| Compound | Space group | Case | Theory | Remark | Result |
|---|---|---|---|---|---|
| a-SiO2 with OH:Si = 1:6 (Si36O75H6 cell) | - | one H2 molecule | rev-vdW-DF2 on r²SCAN+rVV10 geometries | not checked against measurements; the glass is a bond-switching model | solution energy at the lowest site (from the free gas, negative if bound, median over 5 cells) -0.14 eV |
| gaseous InF(OH) | - | name: fluoro(hydroxo)indium | ωB97M-V//ωB97X-D3(BJ) | - | change in the cation's energy on relaxing from the neutral's geometry -1.03 eV; change in the anion's energy on relaxing from the neutral's geometry -0.49 eV |
| CaRu2Ge2 | I4/mmm | r2SCAN structure | r²SCAN+SOC + Boltzmann transport with a constant mean free path | the same calculation in r2SCAN missed its lab check; so anisotropic that a polycrystal's value can lie far from the mean | ordinary weak-field Hall coefficient at 295 K (negative if electron-like) (field along a) -12.9 ×10⁻¹⁰ m³/C; ordinary weak-field Hall coefficient at 295 K (negative if electron-like) (field along c) 1.99 ×10⁻¹⁰ m³/C; ordinary weak-field Hall coefficient at 295 K (negative if electron-like) (averaged over directions) -7.93 ×10⁻¹⁰ m³/C |
| tetragonal Hf0.5Zr0.5O2:Ce (P42/nmc, Ce at 6.25% of cations) | - | epitaxial constraint: polar phase (111), biaxial strain +3%, orientation of lowest energy for this phase, 1 SQS, Hf15Zr15Ce2O64 | DFT-r2SCAN | not checked against measurements; the tetragonal cell is distorted, and is tetragonal only on average | shortest edge of the pseudocubic cell 5.137 Å; middle edge of the pseudocubic cell 5.168 Å; longest edge of the pseudocubic cell 5.281 Å |
| the gas-phase reaction GeCl4 → GeCl3 + Cl | - | - | PBE0-D3(BJ) | - | Ge-Cl distance to the leaving ligand in the reactant 2.113 Å; total Wiberg-Mayer bond order to the leaving ligand 0.90; relaxed force constant of the bond that breaks 276 N/m; Bader charge on the leaving ligand in the reactant -0.50 e; electronic dissociation energy to unrelaxed fragments 371 kJ/mol |
| bare (110) face of tungsten | - | reaction HfCl4 → HfCl3* + Cl* at a full inhibitor layer of tris(dimethylamino)(methyl)silane (bound by SiMe(NMe2)3 → SiC5H15N2* + C2H6N*; 1.3 per nm²), 1.48 nm² supercell, gas pressure 10 Pa | transition-state theory on r²SCAN+rVV10 | not checked against measurements; a higher saddle may lie on the way; from a constrained structure, not a true saddle; the inhibitors move aside, over an unknown barrier; the top may be a constrained point on the way into the layer; with estimated vibrations | Arrhenius activation energy of the reaction from the adsorbed state (250 °C) 0.59 eV; log10 of the prefactor of the reaction from the adsorbed state in s⁻¹ (250 °C) 11.3; log10 of the rate constant of the reaction from the adsorbed state in s⁻¹ (250 °C) 5.6; log10 of the reaction probability per collision (250 °C) -7.4 |
| bare Ru(0001) | - | reaction [C6H17N2Si]* + TiCl4 → Cl* + [C6H17N2Si]TiCl3* at a full inhibitor layer of bis(dimethylamino)dimethylsilane (bound by SiMe2(NMe2)2 → SiC6H17N2* + ½ H2; 1.9 per nm²), 1.57 nm² cell | optB88-vdW//r²SCAN+rVV10 | not checked against measurements | reaction energy (from the separated reactants to the adsorbed products) -0.69 eV |
| Cl at the Ir Σ3 (112)[1-10] symmetric tilt GB (fcc) | - | one impurity atom per 0.72 nm² | RPBE | the same calculation in r2SCAN missed its lab check | segregation energy from a substitutional site in bulk Ir (negative if bound) (most stable site) -1.57 eV |
| slab model of the monoclinic HfO2 (001) surface (P21/c, free-standing, 8 cation layers) | - | H2O adsorbed on both faces, 2 per 26 Å² on each | HSE06 on r²SCAN+rVV10 geometries | the same calculation in r2SCAN+rVV10 missed its lab check | surface energy (mean of both faces, relative to the crystal and free H2O at 0 K) 0.0 J/m²; energy change from the bare film (per H2O taken up, negative if favorable) -1.306 eV |
| homogeneous gas reaction MoOCl4 + BH3 → MoH(BH2O)Cl4 (addition route) | - | - | ωB97X-D3(BJ) | - | transition-state entropy at 298 K and 1 bar (relative to the separated reactants, singlet path, step 1 of 2) -133.5 J/(mol K); zero-point contribution to the transition-state enthalpy (relative to the separated reactants, singlet path, step 1 of 2) 9.7 kJ/mol |
| HCl* + O* → OH* + Cl* step on the Si-terminated (110) facet of Mo3Si | - | - | r²SCAN+rVV10//rev-vdW-DF2 | not checked against measurements | reaction energy (each species adsorbed separately) -0.98 eV |
| Rh | Fm-3m | N trapped at a vacancy, N next to 5 Rh | PBEsol on rescaled r²SCAN geometries | not checked against measurements | binding energy of interstitial N to the vacancy (positive if they attract, without zero-point energy) 0.97 eV; binding energy of interstitial N to the vacancy (positive if they attract, with zero-point energy from r2SCAN) 0.96 eV |
| bare C54-TiSi2(001) | - | reaction Hf(NMe2)4 → C8H23HfN4* + H* (by C-H scission; Hf(NMe2)4 = tetrakis(dimethylamido)hafnium), 1.57 nm² cell, gas at 10 Pa | transition-state theory on r²SCAN+rVV10 | this method missed its lab check on sticking probabilities; assumes that the H is carried off; the slab has a lower form; with estimated vibrations | log10 of the net rate per site in s⁻¹, ignoring competing reactions (150 °C) 1.1; log10 of the net rate per site in s⁻¹, ignoring competing reactions (250 °C) 3.3; log10 of the net rate per site in s⁻¹, ignoring competing reactions (350 °C) 4.0; log10 of the net rate per site in s⁻¹, ignoring competing reactions (450 °C) 4.0 |
| SiI2CH3(ads) → CH3(ads) + SiI2(ads) on NbSi2(10-12) with Si termination | - | - | rev-vdW-DF2 | not checked against measurements; the surface itself rearranges | reaction energy (each species adsorbed separately) -0.08 eV |
| substrate-free HfO2 film 6 cation layers thick, cut parallel to the (101) plane of the tetragonal P42/nmc crystal | - | indexed with a = 3.6 Å, b = 3.6 Å, c = 5.2 Å, no adsorbates, Mg-doped in the second cation layer, 1 Mg on Hf sites and 1 O vacancy per 45 Å² cell | LDA on r²SCAN+rVV10 geometries | the same calculation in r2SCAN+rVV10 missed its lab check; the doped film is only metastable; includes the doped film's leaving its phase with the dopants in the middle | segregation energy from the film's middle (negative if favorable) 0.255 eV per Mg |
| W_6 on TiN(111) whose next N layer is fully replaced by NH | - | lowest-energy isomer identified, without surface reaction | r²SCAN+rVV10 | this method missed its lab check; a larger cell may hold a lower, longer shape; rests on an intact structure that is metastable against reacting with the surface; an idealized termination | binding energy per atom against isolated adatoms (positive if bound) 1.22 eV; energy to detach one atom as an isolated adatom 2.15 eV; energy per atom relative to the bulk metal 3.03 eV; binding energy per atom against free atoms (positive if bound) 5.33 eV; energy to split into adsorbed clusters of 4 and 2 atoms 1.80 eV; energy to split into adsorbed clusters of 3 and 3 atoms 3.03 eV |
| gaseous C4H2 | - | name: butadiyne | r²SCAN-D4//ωB97X-D3(BJ) | this method's mean absolute error is over its lab check's limit | vertical ionization energy 9.89 eV |
| amorphous Al2O3 with 7.2 OH per nm² | - | reaction Ta(NMe2)5 → Ta(NMe2)4* + NMe2* (Ta(NMe2)5 = pentakis(dimethylamido)tantalum), 1.11 nm² cell | HSE06-D3(BJ)//r²SCAN+rVV10 | not checked against measurements; one patch of a glass that a learned potential made; other bonds change too; the slab has a lower form | reaction energy (from the separated reactants to the adsorbed products, with the surface annealed) -2.06 eV |
| fifth intermediate in the aqueous cleavage of the Si-N bond of Si(OSiH3)2(NH2)-NHSiH3 (a cluster model of silicon oxynitride) by water (helped by H3PO4) | - | 3 further explicit waters, etchant at 1 mol/L, associative path; at this point: adduct | ωB97M-V/SMD//B3LYP-D4 | - | Si-N Wiberg bond order (bond to the leaving group) 0.44; intrinsic atomic orbital charge on the central Si 1.84 e; intrinsic atomic orbital charge on the leaving N -0.93 e |
| bare (111) face of copper | - | reaction [C4H10N]* + HfCp(NMe2)3 → NMe2* + [C4H10N]Hf(C5H5)(NMe2)2 (HfCp(NMe2)3 = (cyclopentadienyl)tris(dimethylamido)hafnium) at a full inhibitor layer of butylamine (bound by BuNH2 → C4H10N* + ½ H2; 6.1 per nm²), less one molecule per cell,, lateral cell area: 1.48 nm² | rev-vdW-DF2//r²SCAN+rVV10 | not checked against measurements | reaction energy (from the separated reactants to the adsorbed products) -0.12 eV; reaction energy (from the separated reactants to the separated products) 0.74 eV |
| the gas-phase dissociative ionization e⁻ + GaF(NH2) → GaF + NH2⁺ + 2 e⁻ | - | - | B2GP-PLYP-D3(BJ)//ωB97X-D3(BJ) | not checked against measurements | thermochemical threshold energy at 0 K 12.30 eV |
| polar orthorhombic (Pca21) HfO2 with In on 6.25% of the cation sites and Ta on 6.25% of the cation sites | - | stress-free, one Hf28In2Ta2O64 SQS, monodomain, 1 = long axis, 3 = polarization direction with fluorite as the nonpolar reference | DFT-r2SCAN | not checked against measurements | elastic constant C11 360 GPa; elastic constant C22 408 GPa; elastic constant C33 400 GPa; elastic constant C23 132 GPa; elastic constant C13 102 GPa; elastic constant C12 140 GPa |
| amorphous Si52N56H16 (a model of Si-rich SiN:H at 13 at.% H concentration) | - | reaction Si-N + HF → Si-F + H-N of one molecule with one Si-N bond, at one 1.79 Å bond picked for a low product, with the attacked Si bonded to 3 N and 1 Si, and the leaving N to 3 Si at angles of 111° and 128° to the bond | PBE0-D3(BJ) on r²SCAN+rVV10 geometries | barely checked against measurements; the glass is a bond-switching model; probably about 0.2 eV too low, to judge by coupled cluster on molecules; the highest of 2 saddles | transition-state energy (relative to the free gas and the empty glass) 0.25 eV; activation barrier (from the molecule's lowest state beside the bond) 0.44 eV |
| Ru single atom on free-standing 1L 1H-MoS2 with three S column vacancies about one ring | - | - | r²SCAN+rVV10 | not checked against measurements; assumes that the spin changes freely; leaving the opening costs more | barrier to pass through the sheet from where it lands 1.14 eV |